the aqueous cleavage of the Si-O bond of Si(CH(CH3)2)(OH)2-OSiH3 (a cluster model of a low-k film or a silane's monolayer) by water (3 further explicit waters, in pure water, associative path) was studied in r²SCAN-D4/SMD//B3LYP-D4 (remark: this method missed its lab check; the change with temperature is unreliable), where its log₁₀(k_TST/s⁻¹) per bond (pure H₂O, 80 °C) equals -3.2 and its log₁₀(k_TST/s⁻¹) per bond (pure H₂O, 160 °C) equals -2.2.
Within ωB97M-V/C-PCM//B3LYP-D4, aqueous Si–O bond cleavage by H2O, assisted by H2SO4, in the low-k organosilicate model cluster Si(CH3)3-OSiH3 (1 M pre-complexed etchant, +3 explicit H2O, associative route) (remark: this method missed its lab check; the change with temperature is unreliable) is found to have a log10 of the Eyring rate constant per bond (s⁻¹) at 80 °C and 1 M preassociated etchant of -1.3 and a log10 of the Eyring rate constant per bond (s⁻¹) at 160 °C and 1 M preassociated etchant of -0.3.
Within LC-ωPBE-D3(BJ)/SMD//B3LYP-D4, the cleavage of the Ge-O bond in the Ge model cluster GeH(GeH3)2-OH by aqueous HF (associative attack at 1 molar etchant, with 3 more water molecules included explicitly) (remark: this method missed its lab check; the change with temperature is unreliable) is found to have a log₁₀(k_TST/s⁻¹) per bond (80 °C, [etchant] = 1 M) of 1.8.
the aqueous cleavage of the Si-Si bond of SiH-Si at a corner of a ten-atom cage cut from silicon and capped with H, as on a (111) face (a cluster model of silicon) by F⁻ (3 further explicit waters, etchant at 1 mol/L, associative path) was studied in PBE0-D3(BJ)/SMD//B3LYP-D4 (remark: this method missed its lab check; the change with temperature is unreliable), where its log₁₀(k_TST/s⁻¹) per bond (80 °C, [etchant] = 1 M) equals -6.0.
the aqueous cleavage of the Si-N bond of Si(NH2)3-N(SiH3)2 (a cluster model of silicon nitride) by HF with H3PO4 (3 further explicit waters, etchant at 1 mol/L, its parts already together, associative path) was studied in ωB97M-V/C-PCM//B3LYP-D4 (remark: this method missed its lab check; the change with temperature is unreliable; probably overstates the barrier, as another protonated group would leave first; ωB97M-V's Si-N barriers are far below those from measured etch rates), where its log10 of the Eyring rate constant per bond (s⁻¹) at 80 °C and 1 M preassociated etchant equals -4.9 and its log10 of the Eyring rate constant per bond (s⁻¹) at 160 °C and 1 M preassociated etchant equals -1.5.
Within ωB97M-V/C-PCM//B3LYP-D4, the aqueous oxidation of the Si-Si bond of SiH(GeH3)(SiH3)-SiH3 (a cluster model of SiGe) by H2O2 (3 further explicit waters, etchant at 1 mol/L, multistep oxidation) (remark: this method missed its lab check; the change with temperature is unreliable) is found to have a log₁₀(k_TST/s⁻¹) per bond (80 °C, [etchant] = 1 M) of -10.3.
the aqueous cleavage of the Si-N bond of Si(SiH3)(NH2)2-NHSiH3 (a cluster model of silicon-rich nitride) by OH⁻ (3 further explicit waters, etchant at 1 mol/L, associative path) was studied in ωB97M-V/C-PCM//B3LYP-D4 (remark: this method missed its lab check; the change with temperature is unreliable; ωB97M-V's Si-N barriers are far below those from measured etch rates), where its log₁₀(k_TST/s⁻¹) per bond (80 °C, [etchant] = 1 M) equals 2.9.
the reaction of the OH⁻ anion with Ge(OH)2F–OGe(OH)3 (model compound for GeO2) that cleaves the Ge–O linkage in water (associative attack at 1 molar etchant, with 3 more water molecules included explicitly) was studied in LC-ωPBE-D3(BJ)/SMD//B3LYP-D4 (remark: this method missed its lab check; the change with temperature is unreliable), where its log₁₀(k_TST/s⁻¹) per bond (80 °C, [etchant] = 1 M) equals 4.1.
the aqueous cleavage of the Si-O bond of Si(OH)3-OGe(OH)3 (a cluster model of SiGe's oxide) by H3PO4 (3 further explicit waters, etchant at 1 mol/L, associative path) was studied in PBE0-D3(BJ)/SMD//B3LYP-D4 (remark: this method missed its lab check; the change with temperature is unreliable), where its log₁₀(k_TST/s⁻¹) per bond (80 °C, [etchant] = 1 M) equals 2.2 and its log₁₀(k_TST/s⁻¹) per bond (160 °C, [etchant] = 1 M) equals 1.8.
the aqueous cleavage of the Si-C bond of Si(OH)3-CH2SiH3 (a cluster model of SiC or SiCO) by acid hydrolysis with H3O⁺ (no further explicit waters, etchant at 1 mol/L, direct path with no adduct) was studied in r²SCAN-D4/SMD//B3LYP-D4 (remark: this method missed its lab check; the change with temperature is unreliable; with so few waters the separated reactants lie too high, so the etchant seems too reactive), where its log₁₀(k_TST/s⁻¹) per bond (80 °C, [etchant] = 1 M) equals -4.0 and its log₁₀(k_TST/s⁻¹) per bond (160 °C, [etchant] = 1 M) equals -1.5.
Within r²SCAN-D4/SMD//B3LYP-D4, Si–Si bond rupture in aqueous medium with F⁻ as the etching species (silicon represented by the cluster Si(OH)3–SiH3) (associative attack at 1 molar etchant, with 3 more water molecules included explicitly) (remark: this method missed its lab check; the change with temperature is unreliable) is found to have a log₁₀(k_TST/s⁻¹) per bond (80 °C, [etchant] = 1 M) of 4.3.
the reaction of the OH⁻ anion with Hf(OH)3–OHf(OH)3 (model compound for HfO2) that cleaves the Hf–O linkage in water (1 further explicit water, etchant at 1 mol/L, hydrolysis) was studied in PBE0-D3(BJ)/SMD//B3LYP-D4 (remark: this method missed its lab check; the change with temperature is unreliable; the metal has fewer neighbors than in many solids, so may react far more easily than its film; the metal may hold too few waters; with so few waters the separated reactants lie too high, so the etchant seems too reactive; ωB97M-V's barriers on metals are below measured ones; forms with a further bridge, which can be much lower, were left out), where its log₁₀(k_TST/s⁻¹) per bond (80 °C, [etchant] = 1 M) equals 5.5.
the aqueous cleavage of the Si-O bond of Si(OSiH3)2(CH3)-OSiH3 (a cluster model of a low-k organosilicate) by H2SO4 (3 further explicit waters, etchant at 1 mol/L, its parts already together, associative path) was studied in LC-ωPBE-D3(BJ)/SMD//B3LYP-D4 (remark: this method missed its lab check; the change with temperature is unreliable), where its log10 of the Eyring rate constant per bond (s⁻¹) at 80 °C and 1 M preassociated etchant equals -1.0 and its log10 of the Eyring rate constant per bond (s⁻¹) at 160 °C and 1 M preassociated etchant equals -0.2.
the aqueous cleavage of the Sb-O bond of Sb(OH)2-OSb(OH)2 (a cluster model of the native oxide of a III-V compound of Sb) by OH⁻ (associative attack at 1 molar etchant, with 3 more water molecules included explicitly) was studied in LC-ωPBE-D3(BJ)/SMD//B3LYP-D4 (remark: this method missed its lab check; the change with temperature is unreliable), where its log₁₀(k_TST/s⁻¹) per bond (80 °C, [etchant] = 1 M) equals 6.9.
Within ωB97M-V/C-PCM//B3LYP-D4, the aqueous cleavage of the Al-O bond of [Al(OH)3-OSi(OH)3]⁻ (a cluster model of a silicate of Al) by HF2⁻ (3 further explicit waters, etchant at 1 mol/L, a path on which the metal first binds the new group) (remark: this method missed its lab check; the change with temperature is unreliable; continuum solvation is poor at so high a charge; the metal has fewer neighbors than in many solids, so may react far more easily than its film; the metal may hold too few waters; ωB97M-V's barriers on metals are below measured ones; forms with a further bridge, which can be much lower, were left out) is found to have a log₁₀(k_TST/s⁻¹) per bond (80 °C, [etchant] = 1 M) of 5.4.
Ge-Ge bond cleavage by F⁻ in the germanium cluster model GeH(GeH3)F-GeH3 in water (associative attack at 1 molar etchant, with 3 more water molecules included explicitly) was studied in r²SCAN-D4/SMD//B3LYP-D4 (remark: this method missed its lab check; the change with temperature is unreliable; ωB97M-V's barriers for Ge and SiGe are far above those from measured etch rates), where its log₁₀(k_TST/s⁻¹) per bond (80 °C, [etchant] = 1 M) equals -6.2.
the aqueous cleavage of the Hf-O bond of Hf(OH)3-OY(OH)2(H2O) (a cluster model of doped or mixed HfO2) by acid hydrolysis with H3O⁺ (3 extra explicit H2O, [etchant] = 1 M, hydrolysis pathway) was studied in ωB97M-V/C-PCM//B3LYP-D4 (remark: this method missed its lab check; the change with temperature is unreliable; the metal has fewer neighbors than in many solids, so may react far more easily than its film; the metal may hold too few waters; ωB97M-V's barriers on metals are below measured ones; forms with a further bridge, which can be much lower, were left out), where its log₁₀(k_TST/s⁻¹) per bond (80 °C, [etchant] = 1 M) equals 7.8 and its log₁₀(k_TST/s⁻¹) per bond (160 °C, [etchant] = 1 M) equals 8.8.
Within r²SCAN-D4/SMD//B3LYP-D4, the aqueous reaction of water with the SiGe model cluster GeH(SiH3)2-SiH3 that breaks the Ge–Si bond (model with 3 extra explicit waters, reacting directly in pure water without forming an adduct) (remark: this method missed its lab check; the change with temperature is unreliable; ωB97M-V's barriers for Ge and SiGe are far above those from measured etch rates) is found to have a log₁₀(k_TST/s⁻¹) per bond (pure H₂O, 80 °C) of -16.6 and a log₁₀(k_TST/s⁻¹) per bond (pure H₂O, 160 °C) of -12.5.
Within PBE0-D3(BJ)/SMD//B3LYP-D4, the aqueous cleavage of the Hf-O bond of Hf(OH)3-OZr(OH)3 (a cluster model of doped or mixed HfO2) by HF (1 M etchant, 3 more waters treated explicitly, bond from the metal to the incoming group forms first) (remark: this method missed its lab check; the change with temperature is unreliable; the metal has fewer neighbors than in many solids, so may react far more easily than its film; the metal may hold too few waters; ωB97M-V's barriers on metals are below measured ones; forms with a further bridge, which can be much lower, were left out) is found to have a log₁₀(k_TST/s⁻¹) per bond (80 °C, [etchant] = 1 M) of 4.0.
the breaking of the Si-N bond by HF2⁻(aq) in SiN_x modeled as the cluster Si(NH2)3-NHSi(NH2)3 (associative attack at 1 molar etchant, with 3 more water molecules included explicitly) was studied in ωB97M-V/C-PCM//B3LYP-D4 (remark: this method missed its lab check; the change with temperature is unreliable; probably overstates the barrier, as another protonated group would leave first; ωB97M-V's Si-N barriers are far below those from measured etch rates), where its log₁₀(k_TST/s⁻¹) per bond (80 °C, [etchant] = 1 M) equals 4.4.
Within PBE0-D3(BJ)/SMD//B3LYP-D4, the aqueous cleavage of the Ge-Si bond of Ge(OSiH3)2(SiH3)-SiH3 (a cluster model of SiGe under its native oxide) by HF (associative attack at 1 molar etchant, with 3 more water molecules included explicitly) (remark: this method missed its lab check; the change with temperature is unreliable; ωB97M-V's barriers for Ge and SiGe are far above those from measured etch rates) is found to have a log₁₀(k_TST/s⁻¹) per bond (80 °C, [etchant] = 1 M) of -11.5.
Within LC-ωPBE-D3(BJ)/SMD//B3LYP-D4, cleavage of the Si–O bond in Si(OSiH3)2(CH3)-OSiH3, a molecular model of low-k organosilicate glass, by aqueous H3PO4 + H3O⁺ (reactants plus 3 explicit H2O, preformed etchant complex conc. 1 M, direct non-adduct route) (remark: this method missed its lab check; the change with temperature is unreliable) is found to have a log10 of the Eyring rate constant per bond (s⁻¹) at 80 °C and 1 M preassociated etchant of 1.7 and a log10 of the Eyring rate constant per bond (s⁻¹) at 160 °C and 1 M preassociated etchant of 2.0.
the B-O bond-breaking reaction of water with the borosilicate glass model B(OH)2-OSi(OH)3 in aqueous solution (aided by H2SO4) (1 M pre-complexed etchant, +3 explicit H2O, associative route) was studied in r²SCAN-D4/SMD//B3LYP-D4 (remark: this method missed its lab check; the change with temperature is unreliable), where its log10 of the Eyring rate constant per bond (s⁻¹) at 80 °C and 1 M preassociated etchant equals 4.0 and its log10 of the Eyring rate constant per bond (s⁻¹) at 160 °C and 1 M preassociated etchant equals 3.6.
Within ωB97M-V/C-PCM//B3LYP-D4, the aqueous cleavage of the Si-Br bond of SiH(SiH3)2-Br (a cluster model of silicon after a halogen's etch) by F⁻ (3 further explicit waters, etchant at 1 mol/L, associative path) (remark: this method missed its lab check; the change with temperature is unreliable; rough, as its top isn't a saddle) is found to have a log₁₀(k_TST/s⁻¹) per bond (80 °C, [etchant] = 1 M) of 5.7.